We ran ωB97X-D3(BJ) on the gas-phase protolysis ScCl2I + HI → ScClI2 + HCl and found that its Sc–I internuclear separation for the new bond in the first-listed product is 2.61 Å, its MBO of the newly formed Sc–I bond in product 1 is 1.18, its first product's Hirshfeld charge on scandium is 0.54 e, its interatomic distance R(H-Cl) of the newly created bond in the second product is 1.28 Å and its Mayer's bond order for the new hydrogen-chlorine bond in the second-listed product is 0.99.